| crystal | space group | case | method | remark | result |
|---|---|---|---|---|---|
| Pb3Te2Se | P-3m1, trigonal | temperature: 300 | r2SCAN+rVV10 | - | lattice thermal conductivity in its best direction at 300 K by the Boltzmann equation in r2SCAN 1.27 W/(m K); mean lattice thermal conductivity with one isotope of each element at 300 K by the Boltzmann equation in r2SCAN 1.19 W/(m K); share of the heat-carrying phonons' scattering that is by four-phonon collisions at 300 K by the Boltzmann equation in r2SCAN 16.9 %; free path beyond which half of the heat is carried at 300 K by the Boltzmann equation in r2SCAN 4.2 nm; lattice thermal conductivity along a at 300 K by the Boltzmann equation in r2SCAN 1.15 W/(m K); lattice thermal conductivity along b at 300 K by the Boltzmann equation in r2SCAN 1.15 W/(m K) |
| K2SeS4 | P-1, triclinic | - | a learned potential, on a structure that the potential relaxed and DFT didn't | - | volume by a learned potential, on a structure that it relaxed and DFT didn't 28.44 Å³ per atom; formation energy by a learned potential, on a structure that it relaxed and DFT didn't -0.683 eV per atom; energy above rivals by a learned potential, on a structure that it relaxed and DFT didn't 19 meV per atom |
| Cs4Dy3BiSe2S6 | R-3m, rhombohedral | - | Meep, on r2SCAN with the gap of HSE06 | - | wire-grid extinction ratio at 193 nm 39.0 dB; wire-grid transmittance at 193 nm 27 % |
| TmCuZnS3 | P-1 | - | r2SCAN+rVV10 | - | density 5.47 g/cm³; energy above competing phases 119 meV/atom |
| Y4CoSc3W4O24 | P1 | (310) surface, no spin | r2SCAN+rVV10 | - | surface energy 1.26 J/m² |
| Mn2Ti3GeO12 | Cmmm, orthorhombic | - | r2SCAN+U | without LO-TO splitting | highest zone-center phonon 809 cm⁻¹ |
| Tl3AsS3 (21-31) surface | R3m, rhombohedral | - | r2SCAN+rVV10 | - | surface energy 0.37 J/m² |
| V2Mn5Co2Al3 | Immm, orthorhombic | - | DFT (r2SCAN) | - | density 6.25 g/cm³; energy above competing phases 40 meV/atom; cohesive energy 4.14 eV/atom; states at Fermi level 0.43 per eV per atom |
| LiBF4 (lithium tetrafluoroborate) | Cmcm, orthorhombic | - | r2SCAN, of the electrons alone, at long wavelengths | - | birefringence 0.002; refractive index 1.365 |
| AlCrV2O8 | P-1 | - | r2SCAN+U | - | calculated least direct gap 1.80 eV |
| Ba3Ir2O9 | P63/mmc, hexagonal | - | hybrid DFT (HSE06) | the magnetic order is undecided | magnetic moment 0.00 μB per atom |
| Ni7VO8 | Fm-3m, cubic | - | r2SCAN+U | - | magnetic moment 0.31 μB per atom |
| Ta3SeS8 | P21/m, monoclinic | - | r2SCAN+D3 | - | formation energy -0.90 eV per atom |
| NaCaI3 | R3c, rhombohedral | temperature: 300 | DFT (r2SCAN) | - | lattice thermal conductivity along c at 300 K by the Boltzmann equation in r2SCAN 0.85 W/(m K) |
| MgIn3SnP5 | Cm, monoclinic | - | r2SCAN+rVV10 | - | bulk modulus 67 GPa |
| La3ZnTiS7 | P63, hexagonal | gap: HSE06, wavelength: 589, thickness: 30 | DFT (r2SCAN) | - | calculated Kane energy of the transition across the least direct gap 0.01 eV |
| cubic K2Sn2O3 (310) surface | - | - | r2SCAN+rVV10 | may be polar | surface energy 0.70 J/m² |
| HfCu4Si2 | P42/mnm, tetragonal | - | DFT (r2SCAN) | - | volume 13.3 Å³ per atom |
| Ca7Pb6La2Ge6Si3O34 | Pm, monoclinic | - | DFT (r2SCAN) | - | electronic permittivity by r2SCAN 3.61 |
| InAl3N4 | Pmn21, orthorhombic | - | HSEsol | - | magnetic moment 0.00 μB per atom |
| GaGeP | P3m1, trigonal | temperature: 300 | DFT (r2SCAN) | - | lattice thermal conductivity along c at 300 K by the Boltzmann equation in r2SCAN 28.66 W/(m K); rise in the lattice thermal conductivity in r2SCAN at 300 K with one isotope of each element 9.5 % |
| TaF3 (tantalum trifluoride) | Pm-3m, cubic | - | r2SCAN+rVV10 | - | plasma frequency along a 2.91 eV; plasma frequency along b 2.91 eV; plasma frequency along c 2.91 eV; highest plasma frequency of any direction 2.91 eV |
| BeV4Se7S | R3m, rhombohedral | - | DFT (r2SCAN) | - | volume 19.5 Å³ per atom |
| RbHg4 | I4/mmm | - | DFT (r2SCAN) | - | magnetic moment 0.00 μB per atom |